Simulation summary

ZrHfGe2O8 in I-4, +0.8% biaxial strain parallel to (001) by MACE-MPA-0+D3(BJ) (machine-learned potential) => energy relative to the unstrained structure 1.777 meV/atom, mean in-plane stress (negative in compression) 3.338 GPa
rutile-type ZrO2 by SevenNet-l3i5 (machine-learned potential) => E_form -3.29 eV atom⁻¹ [lab value: ZrO2 (baddeleyite, P21/c): formation enthalpy -258.2 kcal/mol]